1. gas-phase ligand-exchange reaction BCl(CH3)2 + Al(CH3)3 → B(CH3)3 + Al(CH3)2Cl: ωB97X-D3(BJ) bond length r(B–Cl) (reactant 1, reacting bond) 1.78 Å, Mayer bond order (MBO) of the reactive B–Cl bond in the first reactant 1.27, net charge on the B atom in reactant 1 by Hirshfeld partitioning 0.20 e, bond distance d(Al–C) (reactant 2, reacting bond) 1.96 Å, Mayer bond index for the Al-C bond that reacts in the second reactant 1.05, Hirshfeld (stockholder) charge of aluminum in the second reactant 0.59 e